Calculated properties

1. AlB$_2$N$_2$P (I$\bar{4}$m2, tetragonal), at p = 10 GPa: HSE theoretical minimum direct band gap 2.268 eV